DFT results

With r2SCAN+D3(BJ), we obtain for Cu2ZnCdGa2S6 in P1 (-1.2% biaxial strain in the (001) plane) an electron band mass of 0.17 m0.
With rVV10, we obtain for C2H12Ga2N2 in P21/c, no. 14 (applied [001]–[010] shear of +1.5%) an electron band mass of 1.00 m0.